Calculated properties

With PET-MAD-S 1.6 (machine-learned potential), we obtain for tetragonal barium zinc bismuth fluoride (BaZnBiF) (P4/nmm, #129) a volume of 25.2 Å³/atom. Calculations on tetragonal Cs₄Li₄Te₃Se (I4mm, #107) with PET-MAD-S 1.6 (machine-learned potential) yield a volume of 33.6 Å³/atom. Calculations on V2O (P-3m1) with LDA yield a volume of 10.0 Å³/atom. Calculations on hexagonal AgLaSn intermetallic (P6₃/mmc, #194) with OFR2 yield a volume of 26.3 Å³/atom. With r²SCAN, we obtain for AgPbBrCl2 (Pm) a volume of 33.6 Å³/atom. With r²SCAN, we obtain for tetragonal TiAlCo₂ intermetallic (P4/mmm, #123) a volume of 12.3 Å³/atom. Calculations on LaRu2In2B (P4/mmm) with HISS yield a volume of 18.4 Å³/atom. Calculations on monoclinic Sr₅Te₂S₂Se (C2/m, #12) with r²SCAN yield a volume of 32.1 Å³/atom.